Q: What does DD-PBE0 on HSE06 geometries give for C on O's site next to F on O's site in HfZrO4 (Pc) (polar orthorhombic phase, Hf and Zr in alternate (001) planes, charge -2, spin 1/2, on the O site with 1 Hf and 2 Zr at a mean 2.11 Å and the O site with 2 Hf and 2 Zr at a mean 2.19 Å, about C1 symmetry, nucleus: F with 2 Zr at 2.14 to 2.37 Å and 1 Hf at 2.27 Å, part of the defect, 2.14 Å from the atom with the most spin)?
A: The isotropic ¹⁹F hyperfine coupling constant is -2.83 MHz, the ¹⁹F axial hyperfine parameter (A∥ − a_iso)/2 is 9.65 MHz and the N↑ − N↓ in the atom's Voronoi cell is 0.017 electrons.

Q: What does r²SCAN+rVV10//rev-vdW-DF2 give for RhF6* → RhF5* + F* on Si-terminated RhSi(011) (MnP type, b < a < c) with 12.6 H nm⁻² preadsorbed (lateral cell area: 1.58 nm²) (remark: the same calculation in rev-vdW-DF2 missed its lab check on clean surfaces' barriers)?
A: The E_TS(covered) − E_TS(clean), both relative to the gas phase is 1.07 eV.

Task: estimate the HSE06 on r²SCAN geometries result for cleavage fracture on (110) planes in BTO (BaTiO3) (P4mm, #99) (tetragonal perovskite-type, separation through a shared atomic plane whose atoms go partly to each side, symmetric O termination) (remark: not checked against measurements; in r2SCAN the structure is unstable, or nearly so, even before it's strained; may depend on the slab's thickness).
Answer: relaxed work of separation W_sep in the 1×1 surface cell (both surfaces combined) 2.12 J m⁻²

Task: estimate the r2SCAN result for vacancy-mediated migration of Ir in nickel disilicide (NiSi2) (Fm-3m, #225) (Ni-site species + V_Ni pair, chemical-potential range cut off by elemental precipitation or spontaneous vacancies, stability against other compounds not imposed) (remark: this method missed its lab check; an upper bound; diffusion in real samples may be far faster).
Answer: activation energy of diffusion with equilibrium vacancies, Ni-rich 6.59 eV and activation energy of diffusion with equilibrium vacancies, Si-rich 6.26 eV

Q: What does r²SCAN+rVV10 on r²SCAN geometries give for an extra Ni atom in amorphous La2O3 (charge +1, Fermi level at mid-gap, mean over cells' lowest sites) (remark: not checked against measurements; a learned potential made the glass; the glass settled further in some cells)?
A: The E_sol (ref. bulk Ni) is 0.35 eV and the solution energy referenced to the isolated Ni atom is -4.50 eV.

Q: What does rev-vdW-DF2 give for the surface reaction of acac ligands with adsorbed CH3OH to adsorbed Hacac and CH3O on Rh(100) (Hacac: acetylacetone (enol), acac: acetylacetonate) (remark: this method missed its lab check; close to its periodic image, so may depend on the cell's size; a lower minimum lies just before the saddle)?
A: The E_a relative to separately adsorbed reactants is 0.04 eV.

Q: What does r2SCAN give for an In atom (bonded to 5 O; 3.64 Å from the defect) at interstitial H (charge -1; as H on metal; nearest metals Ga at 1.7 Å, In at 1.9 Å, Ga at 3.0 Å, In at 3.2 Å and In at 3.4 Å) in amorphous In-Ga-O with In:Ga = 2:1 (remark: not checked against measurements; a learned potential made the glass; the structure isn't a minimum in HSE06; usually not the lowest form at this charge; without the cell's charged background, about 0.2 eV higher per unit of positive charge; with the core hole its sign may differ)?
A: The initial-state ΔBE(In 1s) vs. the In mean in the defect-free film is -0.04 eV and the initial-state ΔBE(In 1s) vs. the same atom without the defect is -0.12 eV.

Task: estimate the r2SCAN result for Pt2Si (I4/mmm) (in shear on (010) along [100], other stresses relaxed).
Answer: strain normal to the shear plane at 1.4% shear strain 0.1 %, strain normal to the shear plane at 2.4% shear strain 0.2 %, strain normal to the shear plane at 3% shear strain 0.2 %, strain normal to the shear plane at 3.5% shear strain 0.3 % and strain normal to the shear plane at 3.9% shear strain 0.4 %

Q: What does r2SCAN give for an O atom (bonded to 4 In; 3.87 Å from the defect) at interstitial H (charge +1; as a hydroxyl; nearest metals In at 2.4 Å, In at 2.7 Å, In at 2.7 Å, In at 2.8 Å and In at 2.8 Å) in amorphous In2O3 (remark: such values missed their lab check; a learned potential made the glass)?
A: The ¹⁷O C_Q is 3.26 MHz and the quadrupolar asymmetry parameter η_Q is 0.19.

Q: What does r2SCAN give for helium trapped by the silicon vacancy in pentatitanium trisilicide (Ti5Si3) (P6_3/mcm, #193) (He adjacent to 2 Ti, incl. Si vacancy formation, μ_He from He(g), μ_Si from pure Si) (remark: not checked against measurements)?
A: The dissolution energy neglecting zero-point vibrations is 5.39 eV and the dissolution energy including zero-point vibrational energy is 5.47 eV.

Task: estimate the RPBE-D3//r²SCAN+rVV10 result for SiHMe3 adsorbed on bare bixbyite Y2O3(111) (coverage 0.52 per nm², reacted: split into SiC3H9 (on O) and H (on Y), 1 Si-H bond opened) (remark: not checked against measurements; other products may be lower).
Answer: E_ads for reactive adsorption from the gas phase (negative if exothermic) -1.71 eV

Task: estimate the r²SCAN+rVV10 result for EtSH adsorbed on α-cristobalite SiO2(101) with 4.9 Cl per nm² (coverage 0.61 per nm², intact).
Answer: adsorbate charge state from Bader charge analysis (net charge, electron gain negative) 0.00 e and VL shift upon adsorption 0.11 eV

Q: What does r²SCAN+rVV10 give for the reaction SnH3* → SnH2* + H* (decomposition of an adsorbed fragment; the group's H moves to a surface Si atom that is three or more bonds from its site, and its Sn atom bonds to a surface Si atom that is two bonds from its site) at the two atoms of one dimer (Si-SnH3 and Si-H) on otherwise clean Si0.5Ge0.5(001)-(2×1) strained to the Si lattice constant (−2.0%) (lateral cell area of 2.36 nm²) (remark: one random arrangement of the alloy)?
A: The R(H-Si) in the transition-state geometry, new bond is 1.53 Å, the R(Sn-Si) in the transition-state geometry, new bond is 4.18 Å, the TS bond length of the Sn–H bond that is cleaved is 2.45 Å and the lower bound on ν_imag at the transition state is 46 cm-1.

Q: What does rev-vdW-DF2 give for the reaction AlH3(N(CH3)3)* → AlH2(N(CH3)3)* + H* on Ir(111) precovered with 1.9 hfac per nm² (1.61 nm² cell, hfac: hexafluoroacetylacetonate) (remark: this method missed its lab check on clean surfaces' barriers; it may split as it lands)?
A: The activation energy from the adsorbed reactant is 0.15 eV.

Task: estimate the RPBE//r²SCAN+rVV10 result for the etch step (*Ge)2GeF2 + H2O(g) → (*Ge)GeF2(OH) + *GeH (H2O breaking the Ge-Ge back bond; once the site has reacted with 1 F2) on F-terminated Ge(111) (one F per surface Ge atom) (1.25 nm² slab model) (remark: r2SCAN+rVV10 missed its lab check on barriers; an adsorbed atom starts beneath the surface).
Answer: E_act (adsorbed reactants → TS) 1.17 eV, barrier height relative to the separated reactants 1.09 eV and reverse activation energy 0.43 eV

Task: estimate the r2SCAN result for a Zn atom (bonded to 4 O at 1.86 to 2.10 Å) in amorphous Ga-Zn-O with Ga:Zn = 2:1 (melt-quench model no. 3, without defects) (remark: such values missed their lab check; a learned potential made the glass).
Answer: ⁶⁷Zn quadrupole coupling C_Q (eQV_zz/h) -30.0 MHz and quadrupolar asymmetry parameter η_Q 0.65

Q: What does LAK on r²SCAN geometries give for an O atom (bonded to 2 In and 2 Zn; 3.61 Å from the defect) at interstitial H (charge -1; as H on metal; nearest metals Zn at 1.6 Å, Zn at 1.7 Å, In at 3.3 Å, Zn at 3.5 Å and In at 3.6 Å) in amorphous In-Zn-O with In:Zn = 1:1 (remark: such values missed their lab check; a learned potential made the glass; usually not the lowest form at this charge)?
A: The ¹⁷O C_Q is -2.72 MHz.

Q: What does r²SCAN on PBEsol geometries give for Pd solute substituting for Nb at the screw dislocation with Burgers vector 1/2⟨111⟩ in niobium (Nb) (Im-3m, #229) (b = 1/2⟨111⟩, ξ ∥ ⟨111⟩, defect repeated periodically every 8.5 Å along the line) (remark: this method missed its lab check in other metals; only the best place tried, as it's hardly bound or is repelled)?
A: The binding energy to the dislocation (positive = attractive) is -0.07 eV.

Q: What does HISS give for a complex of one nitrogen vacancy and 2 fluorine atoms near the interface of HfO2 on GaN(0001) (1.5 Å deep in GaN, interface 1, Ga-face (0001) GaN/HfO2) (remark: one site in one model; one charge is only metastable; includes a wider rearrangement of the stack; the same calculation in HSE06 missed its lab check)?
A: The +1/0 trap level above the GaN valence band edge is 4.65 eV.

Q: What does PBEsol give for random vacancies on the Al sublattice of Al3Zr4 (P6/mmm, #191) (14% of Al sites, equivalent to 6.2 per 100 total lattice sites)?
A: The typical nearest-neighbour Al–Al separation is 2.67 Å, the typical interatomic distance from aluminum to the closest zirconium atom is 2.99 Å and the typical nearest-neighbour Zr–Zr separation is 2.78 Å.

Task: estimate the binary-encounter-Bethe (BEB) theory on Hartree-Fock orbitals with an ωB97M-V threshold result for gaseous GaMe2(O2CH) (name: (formato)dimethylgallium) (remark: this method missed its lab check).
Answer: maximum total EI cross section 12.8 Å²

Task: estimate the ωB97M-V//ωB97X-D3(BJ) result for the gas-phase ion-pair formation e⁻ + NbCl4(SMe) → NbCl4⁻ + SMe⁺ (rearranged) + e⁻ (remark: not checked against measurements; unsure, as CCSD(T) disagrees).
Answer: 0 K thermochemical limit for the reaction 7.05 eV

Q: What does PBEsol ΔSCF on r²SCAN geometries give for the B–B complex (B_{C}–B_{C}) in 4H-silicon carbide (4H polytype, charge 0, on the C site with 4 Si at 1.89 Å, atom: Si with 2 C at 1.84 to 1.85 Å and 2 B at 1.97 to 1.98 Å, 2.0 Å from the defect) (remark: such values missed their lab check; the frozen core may make Si's shifts 10 to 20% too large; less sure, as charge may have moved towards the hole)?
A: The Si 2p BE shift referenced to the same crystallographic site in the pristine host is -0.71 eV and the Si 2p core-level binding energy shift relative to the average over Si sites in the perfect crystal is -0.69 eV.

Task: estimate the RPBE on rescaled r²SCAN geometries result for a freestanding [110]-oriented nanowire, 1.07 nm in diameter, of zirconium nitride (ZrN) (Fm-3m, #225) (periodic Zr12N12 cell of 24 atoms, current parallel to the wire, at 300 K) (remark: not checked against measurements).
Answer: ballistic conductance for a Fermi level shift of -0.2 eV 5.01 G₀, ballistic conductance for a Fermi level shift of -0.1 eV 4.99 G₀, ballistic conductance for a Fermi level shift of +0.1 eV 5.27 G₀ and ballistic conductance for a Fermi level shift of +0.2 eV 5.00 G₀

Task: estimate the r2SCAN result for Mo diffusion along the (10-12)[1-210] symmetric tilt grain boundary in hcp Ru (remark: this method missed its lab check).
Answer: [1-210] diffusion activation energy, migration plus any defect formation 3.88 eV, [10-1-1] diffusion activation energy, migration plus any defect formation 4.22 eV, minimum activation energy over directions, referenced to bulk diffusion -1.38 eV and segregation-corrected activation energy difference, Q_gb + E_seg − Q_bulk (easiest direction) -1.64 eV

Q: What does r²SCAN+rVV10 give for the reaction Si-O + HBr → Si-Br + H-O of one molecule with one Si-O bond in amorphous SiOCN with 11% H (modelled as Si40O40N18C10H14) (at one 1.62 Å bond picked as typical, with the attacked Si bonded to 3 O and 1 N, and the leaving O to 2 Si at an angle of 120° to the bond) (remark: the glass is a bond-switching model)?
A: The ΔE_ZPE (free gas + empty glass → pre-reactive complex) is 0.05 eV.

Q: What does r²SCAN with half a core hole give for an O atom (neighbours Zn at 1.93 Å (which has 4 O), Zn at 1.94 Å (4 O), Zn at 1.95 Å (4 O), Zn at 1.97 Å (4 O)) in amorphous Ga-Zn-O with Ga:Zn = 1:5 (quenched structure 7, no defects, broadening of 1 eV, energy axis shifted so the ZnO peak matches experiment) (remark: not checked against measurements; a learned potential made the glass)?
A: The O K-edge absorption intensity at the top of peak 1 of 2 (as a cross section) is 1.37 Mb and the O K-edge XAS intensity at the top of peak 2 of 2 (as a cross section) is 1.06 Mb.

Task: estimate the r²SCAN molecular dynamics result for the recoil ejection of NH from the surface of GaN(10-10), with one OH on each top Ga and one H on each top N (kick along the outward normal to the group NH as a whole, which has 3 N-Ga bonds to the surface and whose N lies 2.22 Å below the highest atom, 0.99 nm² cell at 0 K, one trajectory after a recoil of 8.318 eV).
Answer: spin magnetic moment within the atom-centered spheres of the NH at 108.05 fs into the trajectory 1.25 Bohr magnetons, spin magnetic moment within the atom-centered spheres of the NH at 131.03 fs into the trajectory 1.25 Bohr magnetons, spin magnetic moment within the atom-centered spheres of the NH at 149.52 fs into the trajectory 1.27 Bohr magnetons, spin magnetic moment within the atom-centered spheres of the NH at 168.84 fs into the trajectory 1.27 Bohr magnetons and spin magnetic moment within the atom-centered spheres of the NH at 187.89 fs into the trajectory 1.26 Bohr magnetons

Q: What does HSE06 give for the P–vacancy complex (P_{Te}–Vac_{Zn}) in zinc telluride (ZnTe) (most favourable atomic arrangement for each defect charge) (remark: the pair may not be bound; not checked against measurements)?
A: The relaxation volume (charge state -3, electron reservoir at the VBM) is -29.8 Å3, the relaxation volume ΔV_rel of the -3 charge state, Fermi energy at the conduction band edge is -82.3 Å3, the strain derivative of the defect formation energy, dE_f/dε, for biaxial tension in the (001) plane, q = -3, E_F at the VBM is 82 meV/%, the strain sensitivity of the defect formation energy under [110] uniaxial tensile stress, signed minimum over orientations (q = -3, Fermi level at VBM) is 37 meV/% and the max ∂E_form/∂ε for [110] uniaxial stress, tension positive, maximum taken over orientations, charge state q = -3, ε_F = VBM is 44 meV/%.

Q: What does LAK on r²SCAN geometries give for an O atom (bonded to 2 Ga and 1 Zn; 2.66 Å from the defect) at an O vacancy holding one H (charge -1; as H on metal; the missing O was bonded to 3 Ga; nearest metals Ga at 1.9 Å, Ga at 2.0 Å, Ga at 2.5 Å, Ga at 2.9 Å and Zn at 3.0 Å) in amorphous Ga-Zn oxide (Ga:Zn = 5:1) (remark: such values missed their lab check; a learned potential made the glass; metals trap two of the electrons; includes a lasting rearrangement of the glass)?
A: The ¹⁷O C_Q is 4.25 MHz.

Q: What does HISS give for interstitial H near the interface of HfSiO4 on Si(001) (0.1 Å into the Si from interface 2, the lower (001) face of Si against HfSiO4, bonded to 1 O at charge +1, bonded to 1 Si at charge -1) (remark: one site in one model; its rebonding leaves an atom further out short of a bond; the same calculation in HSE06 missed its lab check)?
A: The spacing of the (q/q−1) and (q+1/q) charge transition levels, U_eff = ε(q/q−1) − ε(q+1/q), at q = 0 is -0.35 eV.

Q: What does r2SCAN give for polar o-ZrO2 co-doped on the cation sublattice with Ge (3.12%) and Sn (3.12%) (cell relaxed to zero stress, single Zr30GeSnO64 SQS, all units switched together via the tetragonal structure) (remark: the same calculation in r2SCAN+rVV10 missed its lab check; real films switch at far lower fields)?
A: The intrinsic coercive field for forward switching, from the steepest slope of the energy path is 6.9 MV/cm and the ideal coercive field from the steepest point of the switching energy profile, backward is 7.5 MV/cm.